DFT results

| Crystal | Symmetry | System | Functional | Remark | Static dielectric constant κ | lab value |
|---|---|---|---|---|---|---|
| 8H-SiC | P63mc | +3% uniaxial strain along [1-100] | DFT-r2SCAN | - | 10 | unstrained SiC (4H, P63mc): static permittivity 9.66 (300 K) |
| tetragonal strontium copper oxide (SrCu₂O₂) | I4₁/amd | -1.6% uniaxial strain along [110] | DFT-PBEsol | - | 14 | - |
| monoclinic ZnGa₂Se₃S | Cm | - | DFT-PBEsol | doubtful | 11 | - |
| bronze-phase titania | - | - | DFT-r2SCAN | - | 30 | TiO2 (phase not stated): static permittivity 100 (typical value) |